compound; system; theory; remark; result
Al-substituted polar orthorhombic Hf0.5Zr0.5O2 with Al on 6.25% of cation sites and 1.56% of the O sites vacant to compensate it; (001) film, εxx = εyy = -3%, single SQS cell (Hf15Zr15Al2O63), lowest unconstrained switching pathway found, 32 f.u. switched; r2SCAN+rVV10; -; "volume per cation site at the transition state 31.90 Å3; theoretical bandgap (at the transition state) 4.02 eV"
tetragonal (P42/nmc) phase of HfO2 doped with Mg on 3.12% of cation sites, with 1.56% of the O sites vacant for charge compensation; coherent with the (111) plane of the polar phase at 0% biaxial strain, in its own most stable orientation, one SQS supercell (Hf31MgO63); r2SCAN+rVV10; the tetragonal cell is distorted, and is tetragonal only on average; "unit-cell volume per cation site 33.06 Å3; average in-plane normal stress, (σ1 + σ2)/2, tension positive 0.2 GPa"